DFT (r2SCAN) predicts that trigonal La2Y3LuO9 (#156) (under biaxial strain of -0.8% in the (10-10) plane) has an energy relative to the unstrained structure of 0.667 meV/atom and a mean biaxial stress (tension positive) of -0.798 GPa.